Computed values

compound  space group  case  functional  result
beta-W-type Nb3In  -  (2 1 0)-oriented surface  r2SCAN  workfunction 4.10 eV
Ta7Mo  P4/mmm  -  r2SCAN+rVV10  median-to-maximum ratio of the plasma frequencies along the three principal axes 1; planar-surface α_s 33 %; T_vis (daylight, 10 nm thick film) 33 %; −ε′/ε″ (1064 nm) 2.85; reflectivity R(λ = 1064 nm) 90 %; polarization contrast in reflectance at 1064 nm 1 points
BaLaFeO4  I4mm  -  HSE06  max. atomic moment 3.90 μ_B; μ_0M_s 0.00 T; energy change from FM to the most stable non-FM ordering -184 meV per magnetic atom
(CH3NH3)2HgBr4  Cmce  -  HSE06+D3  heat of formation -0.44 eV per atom